Calculated properties

acetic acid adsorbed on hydroxylated monoclinic HfO2(001), with 7.6 bridging OH per nm², coverage 0.95 per nm², reacted: split into C2H3O2 (on Hf) and H (on O), 1 O-H bond opened by HSE06-D3//r2SCAN+rVV10 (remark: not checked against measurements; other products may be lower) → E_ads for reactive adsorption from the gas phase (negative if exothermic) -1.70 eV
SiCl4 adsorbed on Ge(100)-(2×1), with one OH and one H on each dimer, and every OH on the same side of the row, coverage 0.78 per nm², reacted: split into SiOHCl3 (with OH from the surface, unbound) and Cl (on Ge), 1 Si-Cl bond opened by RPBE-D3//r2SCAN+rVV10 (remark: not checked against measurements; other products may be lower) → E_ads for reactive adsorption from the gas phase (negative if exothermic) -1.40 eV
Si2H6 on clean RuAl(110), coverage 1.00 per nm², reacted: split into 2 × SiH (on Ru) and 4 × H (on Ru), 4 Si-H and 1 Si-Si bonds opened by RPBE (remark: the same calculation in r2SCAN+rVV10 missed its lab check) → E_ads for reactive adsorption from the gas phase (negative if exothermic) -5.05 eV
Si2H6 on the bare tantalum (110) surface, coverage 0.81 per nm², reacted: split into Si2H2 (on Ta) and 4 × H (on Ta), 4 Si-H bonds opened by rev-vdW-DF2 (remark: the same calculation in r2SCAN+rVV10 missed its lab check) → E_ads for reactive adsorption from the gas phase (negative if exothermic) -6.45 eV